First-principles data

compound	symmetry	case	theory	orientationally averaged electronic relative permittivity ε_r,∞	experiment
zincblende gallium(III) nitride	F-43m, #216	pressurized to 4.5 GPa	GGA-PBE	5.949	GaN (zinc blende, F-43m) at ambient pressure: electronic permittivity = 5.35 (single crystal, 300 K)